Relaxed structures from a DFT study of H on N's site at the threading screw (c-type) dislocation in AlN (P63mc)

They can include metastable forms and reference structures, such as a clean host or a free molecule. Learned potentials proposed many of the starting structures, and made any amorphous part.

The defect in the dipole's cell (Al336HN335, charge +1, net moment 1 μB), relaxed in r2SCAN:
672
Lattice="17.0646 -18.8737 2.4891 20.2065 18.8737 -2.4891 0 0 9.9566" pbc="T T T"
N 26.642 11.694 -1.426
N 17.367 11.684 -1.33
N 15.799 14.375 -1.322
N 20.454 11.698 -1.209
N 23.548 11.704 -1.242
N 18.89 14.412 -1.102
N 21.996 14.411 -1.055
Al 14.231 9.88 -1.017
Al 26.668 9.896 -0.882
Al 15.802 7.217 -0.822
Al 25.104 7.215 -0.755
Al 17.349 9.885 -0.766
Al 15.785 12.558 -0.829
N 20.422 17.114 -0.805
Al 20.45 9.892 -0.657
Al 23.556 9.901 -0.697
Al 25.115 12.589 -0.683
Al 17.348 4.501 -0.555
Al 18.899 7.19 -0.648
Al 22.003 7.198 -0.624
Al 18.894 12.587 -0.625
Al 22.003 12.592 -0.579
Al 20.451 4.499 -0.466
Al 23.558 4.508 -0.522
Al 17.319 15.276 -0.515
Al 20.442 15.281 -0.396
Al 18.905 1.809 -0.227
Al 22.008 1.811 -0.216
N 4.904 4.511 -0.111
Al 23.526 -0.873 0.143
Al 1.782 0.889 0.08
Al 4.885 0.889 0.084
Al 35.927 0.882 0.119
N 30.989 1.756 0.112
N 7.974 4.617 0.096
Al 14.128 -0.922 0.2
Al 7.931 0.933 0.246
Al 32.739 0.887 0.236
N 9.329 2.076 0.169
N 32.799 4.494 0.19
Al 26.56 -0.913 0.343
N 9.596 7.207 0.407
Al 15.775 -3.578 0.495
Al 29.555 -1.234 0.461
Al 6.445 3.6 0.478
N 11.069 -4.494 0.596
Al 25.085 -3.591 0.565
N 11.156 4.5 0.589
N 29.68 4.534 0.643
N 11.156 9.892 0.556
N 29.757 -4.516 0.705
Al 11.06 1.502 0.671
Al 12.672 -3.524 0.822
Al 7.975 6.35 0.81
N 12.708 7.199 0.764
Al 26.613 -6.333 0.917
Al 31.277 3.589 0.887
Al 9.442 3.771 0.881
N 28.179 7.214 0.867
N 14.26 9.888 0.884
N 7.975 -4.476 1.049
Al 28.099 -3.71 1.015
N 12.874 1.957 1.039
N 26.629 9.891 1.018
N 14.283 4.548 1.098
N 26.59 4.546 1.112
N 15.818 7.203 1.078
N 25.068 7.213 1.142
N 17.365 9.889 1.132
N 15.82 12.576 1.066
Al 11.134 -6.276 1.173
N 31.216 -1.825 1.152
N 9.559 -1.729 1.214
Al 11.115 6.299 1.17
N 20.449 9.897 1.244
N 23.535 9.908 1.204
N 25.087 12.606 1.22
Al 9.573 -8.978 1.31
Al 29.734 -6.312 1.286
N 4.894 -4.466 1.339
N 28.084 1.917 1.272
N 17.35 4.469 1.345
Al 29.775 6.319 1.261
N 18.903 7.178 1.252
N 21.992 7.189 1.277
Al 12.673 8.989 1.325
N 18.906 12.606 1.274
N 21.994 12.61 1.32
N 20.446 4.471 1.436
N 23.539 4.482 1.38
N 17.36 15.313 1.379
Al 8.016 -6.289 1.544
Al 9.565 -3.61 1.505
N 6.42 -1.767 1.521
Al 28.22 9.005 1.457
Al 14.234 11.669 1.481
N 20.448 15.309 1.502
Al 31.26 -3.63 1.62
N 34.342 -1.742 1.617
Al 29.672 1.095 1.581
N 15.777 1.745 1.581
N 25.082 1.772 1.575
Al 12.704 3.676 1.56
Al 28.179 3.752 1.597
Al 14.236 6.337 1.577
Al 26.644 6.347 1.635
Al 15.791 8.995 1.624
N 3.334 -1.762 1.661
N 18.891 1.765 1.674
N 22.001 1.768 1.687
Al 25.098 9.005 1.713
Al 17.352 11.67 1.747
Al 26.651 11.666 1.658
Al 15.81 14.336 1.743
Al 17.336 6.291 1.814
Al 18.897 8.982 1.798
Al 22 8.994 1.83
Al 23.552 11.694 1.837
Al 6.464 -3.601 1.908
Al 15.775 3.602 1.916
Al 20.445 6.291 1.912
Al 23.549 6.304 1.858
Al 20.449 11.687 1.868
N 17.318 -0.931 1.995
N 20.452 -0.924 1.993
N 23.589 -0.923 2.049
N 1.778 0.929 1.981
N 4.887 0.936 1.989
N 35.923 0.934 2.015
Al 25.101 3.621 1.959
Al 18.894 14.38 1.975
Al 22 14.384 2.022
Al 3.35 -3.593 2.068
N 14.106 -0.976 2.12
N 7.936 0.947 2.11
N 32.738 0.987 2.14
Al 18.887 3.598 2.077
Al 21.996 3.602 2.092
Al 7.876 -0.88 2.218
N 26.738 -0.926 2.226
Al 10.669 -0.715 2.199
Al 14.142 0.944 2.188
N 18.851 -14.375 2.325
N 18.886 -3.609 2.267
N 22.01 -3.605 2.295
Al 4.882 -0.905 2.329
Al 32.753 -0.909 2.257
Al 17.324 0.908 2.339
Al 26.582 0.916 2.267
Al 20.438 17.073 2.269
N 15.72 -14.38 2.414
N 20.439 -6.289 2.448
N 15.762 -3.617 2.39
Al 1.782 -0.904 2.367
Al 35.929 -0.907 2.363
Al 20.441 0.911 2.377
Al 23.546 0.921 2.381
N 10.968 1.002 2.432
N 6.464 3.626 2.384
N 17.305 -11.689 2.509
N 20.42 -11.675 2.484
N 18.873 -8.987 2.521
N 17.323 -6.298 2.493
N 25.138 -3.597 2.467
N 23.52 -11.639 2.608
N 15.762 -9.003 2.628
N 21.984 -8.97 2.56
N 23.56 -6.287 2.556
N 14.186 -11.683 2.682
N 25.107 -8.98 2.748
N 14.212 -6.335 2.688
N 12.643 -3.677 2.727
Al 15.752 -1.767 2.73
Al 18.886 -1.78 2.672
Al 22.011 -1.776 2.699
Al 3.339 1.786 2.667
N 9.547 3.699 2.74
N 8.02 6.329 2.71
Al 20.41 -15.291 2.849
N 26.674 -6.288 2.819
Al 25.151 -1.762 2.842
Al 6.424 1.79 2.77
Al 34.389 1.776 2.773
N 31.273 3.685 2.771
Al 17.302 -15.293 2.866
N 12.642 -8.986 2.878
Al 20.443 -4.472 2.924
N 28.257 -3.592 2.905
Al 14.19 -15.298 3.03
Al 18.869 -12.595 3.028
N 11.075 -11.668 2.984
Al 17.336 -4.477 2.97
Al 23.555 -4.469 3.024
Al 9.486 1.853 3.044
Al 4.899 4.489 2.964
Al 15.765 -12.596 3.125
Al 21.966 -12.582 3.079
Al 17.331 -9.897 3.141
Al 20.427 -9.883 3.11
Al 18.886 -7.181 3.074
Al 21.985 -7.17 3.109
N 11.086 -6.294 3.074
N 11.156 6.277 3.071
Al 23.517 -9.863 3.23
N 9.534 -8.978 3.208
Al 15.793 -7.203 3.191
N 29.786 -6.289 3.189
Al 14.248 -4.533 3.174
Al 7.971 4.524 3.227
Al 32.882 4.533 3.249
N 29.739 6.321 3.162
N 12.709 8.969 3.225
Al 14.226 -9.89 3.317
Al 25.085 -7.181 3.295
Al 26.642 -4.482 3.324
Al 12.731 -1.953 3.313
Al 28.355 -1.789 3.338
H 30.024 -1.369 3.311
Al 31.399 1.929 3.294
Al 12.662 -12.583 3.368
N 7.955 -6.32 3.444
N 9.423 -3.716 3.375
N 28.191 9.004 3.357
N 14.272 11.662 3.38
Al 26.632 -9.879 3.485
Al 12.681 -7.193 3.471
N 31.369 -3.593 3.52
N 29.662 1.146 3.473
N 12.672 3.523 3.457
N 28.119 3.745 3.455
N 14.251 6.269 3.472
N 26.614 6.338 3.533
Al 9.562 7.19 3.477
N 15.813 8.97 3.522
Al 11.124 -9.88 3.613
Al 28.192 -7.192 3.606
N 25.081 9.004 3.612
Al 11.123 9.879 3.636
N 17.38 11.663 3.643
N 26.633 11.682 3.559
N 15.86 14.337 3.63
Al 11.103 -4.503 3.661
Al 11.072 4.493 3.686
Al 29.779 4.549 3.749
N 17.353 6.265 3.713
N 18.912 8.969 3.698
N 21.999 8.987 3.731
N 23.547 11.707 3.737
Al 9.568 -7.194 3.829
Al 29.761 -4.525 3.802
N 6.424 -3.569 3.818
N 10.965 -1.372 3.795
N 15.792 3.561 3.807
N 20.45 6.271 3.811
N 23.539 6.284 3.758
N 20.459 11.692 3.769
N 25.085 3.588 3.862
Al 12.662 7.183 3.854
Al 28.217 7.221 3.941
N 18.913 14.396 3.876
N 22.005 14.411 3.923
N 3.334 -3.565 3.968
N 18.894 3.571 3.975
N 21.993 3.575 3.991
Al 14.229 9.868 3.965
N 7.898 -0.863 4.065
N 14.134 0.866 4.103
N 26.567 0.887 4.113
Al 28.031 2.002 4.104
Al 26.66 9.891 4.101
Al 15.807 12.535 4.145
Al 7.965 -4.584 4.164
Al 9.285 -2.047 4.201
N 4.871 -0.871 4.228
N 32.818 -0.848 4.155
N 17.321 0.876 4.232
Al 14.201 4.483 4.152
Al 26.623 4.592 4.232
Al 15.779 7.182 4.156
Al 25.091 7.227 4.228
Al 17.347 9.867 4.211
N 20.451 17.111 4.172
N 1.782 -0.873 4.266
N 35.947 -0.87 4.258
N 20.443 0.882 4.276
N 23.543 0.888 4.279
Al 12.47 1.765 4.261
Al 18.89 7.182 4.329
Al 20.448 9.887 4.322
Al 23.55 9.905 4.283
Al 25.115 12.592 4.297
Al 4.897 -4.493 4.417
Al 31.316 -1.915 4.39
Al 17.319 4.489 4.42
Al 21.996 7.198 4.355
Al 18.901 12.575 4.353
Al 22.005 12.592 4.4
Al 20.439 4.496 4.513
Al 23.547 4.51 4.456
Al 17.351 15.257 4.461
N 15.818 -1.822 4.626
N 18.912 -1.808 4.571
N 22.034 -1.804 4.598
N 3.367 1.813 4.568
Al 15.716 1.8 4.601
Al 20.454 15.279 4.581
Al 3.338 -1.801 4.745
Al 6.425 -1.801 4.657
N 25.185 -1.803 4.739
Al 34.38 -1.804 4.669
N 6.507 1.812 4.671
Al 18.873 1.806 4.743
Al 25.1 1.828 4.697
N 34.433 1.825 4.668
N 17.297 -15.259 4.766
N 20.414 -15.258 4.75
N 20.46 -4.492 4.825
Al 21.991 1.812 4.769
N 14.177 -15.253 4.924
N 18.87 -12.576 4.929
N 17.344 -4.504 4.869
N 23.588 -4.489 4.928
N 9.69 1.858 4.901
N 4.929 4.501 4.867
N 15.753 -12.574 5.025
N 21.982 -12.566 4.98
N 17.328 -9.894 5.041
N 20.437 -9.879 5.011
N 18.892 -7.19 4.975
N 22.006 -7.179 5.01
N 23.546 -9.869 5.129
N 15.792 -7.225 5.09
N 14.274 -4.609 5.071
N 12.917 -2.068 5.146
Al 17.36 -0.882 5.067
Al 20.461 -0.882 5.067
Al 23.579 -0.874 5.112
Al 1.81 0.889 5.059
Al 4.925 0.886 5.073
Al 35.986 0.887 5.097
N 31.526 2.063 5.099
N 8.052 4.516 5.117
N 32.881 4.593 5.15
Al 17.296 -17.089 5.168
N 14.208 -9.878 5.217
N 25.122 -7.192 5.193
N 26.708 -4.5 5.21
N 28.414 -1.769 5.233
Al 14.315 -0.926 5.225
Al 8.119 0.927 5.175
N 12.645 -12.543 5.261
Al 18.901 -3.576 5.345
Al 26.733 -0.9 5.295
Al 32.94 0.927 5.278
Al 18.864 -14.392 5.402
N 26.668 -9.888 5.383
N 12.652 -7.197 5.374
Al 22.007 -3.574 5.372
N 9.608 7.191 5.375
Al 15.762 -14.391 5.492
N 11.092 -9.875 5.512
N 28.237 -7.204 5.504
Al 20.442 -6.273 5.526
Al 15.801 -3.593 5.457
Al 29.883 1.343 5.513
Al 6.471 3.582 5.472
N 11.156 9.875 5.534
Al 17.327 -11.694 5.586
Al 20.422 -11.685 5.561
Al 18.884 -8.983 5.597
Al 21.978 -8.972 5.64
Al 17.346 -6.284 5.567
Al 23.545 -6.275 5.634
N 11.09 -4.492 5.561
Al 25.115 -3.576 5.556
Al 11.186 -1.495 5.647
N 11.178 4.497 5.58
N 29.759 4.537 5.645
Al 23.511 -11.667 5.694
Al 15.795 -9.001 5.708
N 9.538 -7.188 5.73
N 29.826 -4.525 5.686
Al 14.23 -11.673 5.758
Al 25.083 -8.985 5.824
Al 14.273 -6.342 5.781
Al 9.575 3.527 5.803
Al 8.014 6.292 5.78
N 12.705 7.184 5.751
N 28.19 7.22 5.84
Al 26.646 -6.294 5.889
Al 12.804 -3.764 5.856
Al 28.221 -3.581 5.932
N 28.132 1.943 5.939
Al 31.419 3.718 5.932
N 14.261 9.872 5.863
Al 12.681 -8.984 5.957
N 9.372 -1.95 6.014
N 14.271 4.48 6.035
N 26.642 9.911 6
N 15.844 12.53 6.043
Al 11.128 -11.661 6.069
Al 11.132 -6.291 6.139
N 7.963 -4.54 6.069
N 26.627 4.55 6.128
N 15.813 7.181 6.052
N 25.082 7.216 6.127
N 17.371 9.869 6.11
N 12.688 1.734 6.199
Al 11.112 6.278 6.161
Al 29.783 6.326 6.237
N 18.907 7.174 6.23
N 20.454 9.893 6.223
N 23.542 9.911 6.183
N 25.1 12.616 6.196
Al 9.575 -8.978 6.286
Al 29.744 -6.314 6.281
N 4.895 -4.46 6.317
N 31.408 -1.876 6.252
N 17.351 4.472 6.323
N 21.999 7.187 6.256
Al 12.674 8.976 6.304
N 18.913 12.596 6.254
N 22.002 12.61 6.3
N 20.454 4.471 6.414
N 23.554 4.476 6.357
Al 28.228 9.012 6.435
N 17.369 15.292 6.366
Al 8.01 -6.329 6.546
Al 9.542 -3.67 6.532
N 15.825 1.772 6.505
Al 12.682 3.615 6.49
Al 28.22 3.657 6.51
Al 14.231 6.293 6.532
Al 14.236 11.657 6.452
N 20.457 15.308 6.481
Al 31.343 -3.709 6.603
N 3.354 -1.758 6.647
N 34.427 -1.773 6.571
N 6.469 -1.738 6.553
N 18.908 1.769 6.645
N 25.154 1.757 6.599
Al 26.663 6.347 6.62
Al 15.789 8.979 6.597
Al 26.674 11.699 6.636
N 22.019 1.77 6.669
Al 25.109 9.014 6.691
Al 17.364 11.647 6.728
Al 15.841 14.273 6.739
Al 17.339 6.29 6.792
Al 23.559 6.302 6.834
Al 18.903 8.975 6.777
Al 22.006 8.994 6.809
Al 20.457 11.684 6.847
Al 23.563 11.7 6.814
Al 6.471 -3.595 6.888
Al 29.95 -0.992 6.865
Al 15.782 3.606 6.893
Al 25.126 3.615 6.936
Al 20.451 6.29 6.89
N 17.358 -0.93 6.973
N 20.464 -0.923 6.969
N 23.58 -0.928 7.01
N 1.806 0.931 6.961
N 4.932 0.938 6.968
N 35.971 0.933 7
Al 18.906 14.372 6.953
Al 22.012 14.386 7
N 17.315 -17.059 7.067
Al 3.358 -3.59 7.051
N 14.309 -0.942 7.091
N 32.921 0.925 7.143
N 8.142 0.983 7.096
Al 18.894 3.6 7.051
Al 22.007 3.603 7.072
N 18.896 -3.61 7.247
N 26.735 -0.964 7.197
Al 8.103 -0.938 7.162
Al 32.91 -0.917 7.245
Al 11.578 0.717 7.182
N 30.032 0.735 7.181
Al 14.369 0.885 7.2
Al 26.777 0.953 7.202
Al 20.452 17.072 7.25
N 18.87 -14.374 7.304
N 22.01 -3.608 7.273
Al 1.804 -0.903 7.347
Al 4.922 -0.902 7.312
Al 35.969 -0.909 7.342
Al 17.361 0.911 7.313
Al 23.578 0.915 7.343
N 15.754 -14.365 7.391
N 20.442 -6.294 7.427
N 15.783 -3.62 7.363
N 11.276 -1 7.412
Al 20.458 0.912 7.352
N 6.485 3.622 7.368
N 17.317 -11.683 7.487
N 20.431 -11.681 7.463
N 18.879 -8.989 7.499
N 21.99 -8.983 7.54
N 17.331 -6.301 7.469
N 23.556 -6.297 7.534
N 25.123 -3.612 7.453
N 23.543 -11.675 7.591
N 15.772 -8.992 7.608
Al 3.366 1.787 7.643
N 14.211 -11.65 7.659
N 25.104 -9.003 7.722
N 14.228 -6.322 7.681
N 12.7 -3.694 7.715
Al 18.904 -1.78 7.654
Al 22.008 -1.777 7.674
Al 6.496 1.772 7.706
N 9.604 3.682 7.708
N 8.033 6.338 7.672
Al 17.323 -15.291 7.845
Al 20.428 -15.292 7.827
N 26.655 -6.345 7.781
N 28.205 -3.728 7.808
Al 15.821 -1.784 7.751
Al 25.108 -1.762 7.79
Al 34.431 1.779 7.779
N 31.297 3.574 7.817
N 12.647 -8.974 7.857
Al 17.347 -4.483 7.945
Al 20.445 -4.477 7.903
Al 4.91 4.482 7.946
Al 14.226 -15.277 7.994
Al 18.878 -12.594 8.007
N 11.09 -11.65 7.97
N 11.091 -6.269 8.04
Al 23.542 -4.48 8.006
Al 12.761 -1.849 8.023
Al 31.27 1.696 8.027
Al 15.777 -12.585 8.103
Al 21.976 -12.594 8.061
Al 17.336 -9.894 8.121
Al 20.431 -9.888 8.089
Al 18.89 -7.184 8.053
Al 21.984 -7.18 8.088
N 11.16 6.298 8.062
N 29.735 6.279 8.136
Al 23.523 -9.889 8.207
N 9.539 -8.959 8.188
Al 15.802 -7.198 8.179
N 29.779 -6.317 8.178
Al 14.276 -4.518 8.202
Al 7.999 4.537 8.156
N 12.711 8.982 8.204
Al 14.236 -9.872 8.299
Al 25.073 -7.211 8.27
Al 26.61 -4.557 8.273
Al 28.062 -1.991 8.33
Al 9.517 1.958 8.293
Al 32.882 4.477 8.255
N 28.195 8.992 8.334
Al 12.696 -12.538 8.355
Al 12.685 -7.182 8.445
N 7.996 -6.262 8.441
N 9.575 -3.517 8.43
N 28.166 3.547 8.434
N 12.824 3.721 8.36
N 14.291 6.326 8.432
N 14.265 11.673 8.352
Al 26.632 -9.897 8.46
N 31.426 -3.759 8.474
N 26.639 6.304 8.515
Al 9.564 7.193 8.461
N 15.821 8.993 8.497
Al 11.127 -9.866 8.595
Al 28.183 -7.212 8.586
N 29.833 -1.449 8.618
Al 11.144 4.507 8.646
N 25.091 8.998 8.589
Al 11.12 9.876 8.613
Al 11.174 -4.487 8.659
Al 29.783 4.491 8.705
N 17.365 6.277 8.694
N 23.547 6.28 8.733
N 18.913 8.979 8.678
N 22.002 8.988 8.709
Al 9.585 -7.175 8.82
Al 29.741 -4.533 8.763
N 6.454 -3.554 8.779
N 11.282 1.375 8.777
N 15.822 3.575 8.803
N 25.092 3.575 8.833
N 20.457 6.275 8.789
Al 12.679 7.199 8.82
N 3.351 -3.563 8.949
Al 28.227 7.207 8.925
N 14.348 0.868 9.048
N 18.912 3.573 8.951
N 22.004 3.575 8.97
Al 8.045 -4.476 9.123
N 8.11 -0.86 9.077
N 32.886 -0.901 9.127
N 26.682 0.868 9.13
Al 31.473 -2.058 9.219
Al 9.776 -1.758 9.232
N 1.797 -0.875 9.247
N 4.923 -0.87 9.205
N 35.959 -0.876 9.244
N 17.374 0.877 9.212
N 23.559 0.876 9.238
Al 12.962 2.051 9.184
Al 26.648 4.544 9.179
Al 14.281 4.59 9.15
N 20.461 0.88 9.252
Al 4.926 -4.481 9.393
Al 28.108 1.954 9.39
N 3.333 1.814 9.542
Al 6.528 -1.793 9.574
N 18.881 -1.807 9.555
N 21.998 -1.807 9.576
N 6.428 1.829 9.602
Al 15.82 1.807 9.641
Al 25.115 1.818 9.632
N 17.309 -15.258 9.746
N 20.427 -15.257 9.727
Al 3.369 -1.798 9.716
N 15.741 -1.808 9.653
N 25.078 -1.815 9.692
Al 34.411 -1.816 9.671
N 34.313 1.802 9.684
N 17.317 -4.498 9.849
N 20.442 -4.494 9.804
N 14.194 -15.261 9.897
N 18.871 -12.574 9.908
N 23.558 -4.502 9.906
N 12.56 -1.855 9.879
N 15.753 -12.573 10.004
N 21.985 -12.572 9.961
N 17.319 -9.887 10.021
N 20.432 -9.88 9.99
N 18.879 -7.188 9.955
N 21.994 -7.185 9.988
Al 20.436 -0.881 10.049
N 23.539 -9.877 10.105
N 15.766 -7.199 10.077
N 14.195 -4.514 10.093
Al 17.322 -0.88 10.057
Al 17.319 -17.088 10.15
N 14.199 -9.884 10.199
N 25.097 -7.219 10.171
N 26.633 -4.589 10.175
N 27.941 -2.056 10.173
N 12.64 -12.582 10.256
N 12.637 -7.193 10.344
Al 18.882 -3.576 10.324
Al 18.871 -14.391 10.381
N 26.663 -9.89 10.362
Al 21.988 -3.577 10.352
Al 15.765 -14.391 10.467
Al 20.423 -11.686 10.539
N 11.088 -9.886 10.493
N 28.22 -7.214 10.487
Al 20.432 -6.274 10.505
Al 17.324 -11.691 10.565
Al 18.878 -8.982 10.577
Al 21.974 -8.975 10.616
Al 17.332 -6.278 10.551
Al 23.533 -6.283 10.611
Al 14.224 -11.685 10.74
Al 23.515 -11.672 10.665
Al 15.781 -8.989 10.687
N 9.541 -7.184 10.717
Al 25.073 -8.998 10.803
Al 14.231 -6.291 10.753
Al 12.675 -8.981 10.935
Al 11.121 -11.681 11.043
N 17.272 -17.064 12.052
